| crystal | space group | system | theory | remark | E_surf [J m-2] |
|---|---|---|---|---|---|
| ZrGeTe₃ | #62 | (0 0 1) slab | r2SCAN meta-GGA | - | 0.04 |
| Fe₅Pd | #65 | (0 3 1) slab | r2SCAN meta-GGA | - | 2.23 |
| NaHgF₃ | #62 | (0 1 1) slab | r²SCAN+rVV10 | perhaps lowered by a distortion | 0.46 |
| VMo5B4 | P4/m | (100) surface | r2SCAN meta-GGA | - | 3.41 |
| D023 hafnium trialuminide | #139 | (1 1 4) slab | r2SCAN meta-GGA | - | 1.49 |
| V₂AlB₆ | #191 | (0001) slab | r2SCAN meta-GGA | - | 2.57 |
| Ag₆VF₁₂ | #148 | (213̄1) slab | r2SCAN meta-GGA | - | 0.29 |
| Pb₃O₂Se | #63 | (1 0 0) slab | r2SCAN meta-GGA | - | 0.14 |
| Ag₂ZnSiSe₃S | #8 | (1 1 1̄) slab | r2SCAN meta-GGA | perhaps lowered by a distortion | 0.35 |
| SrSn₃Se₄ | #221 | (2 1 0) slab | r²SCAN+rVV10 | - | 0.45 |
| spinel cadmium aluminate | #227 | (3 1 1) slab | r2SCAN meta-GGA | - | 1.37 |
| Zr₂Zn | #139 | (1 0 3) slab | r²SCAN+rVV10 | - | 1.87 |
| MgCd₂Te₃ | #9 | (1 0 1) slab | r2SCAN meta-GGA | - | 0.31 |
| Co₇Ge | #25 | (0 2 1) slab | r2SCAN meta-GGA | - | 2.01 |
| tin diselenide (SnSe₂) | #14 | (0 0 1) slab | r²SCAN+rVV10 | - | 0.10 |
| wurtzite zinc sulfide | #186 | (101̄0) slab | r2SCAN meta-GGA | - | 0.50 |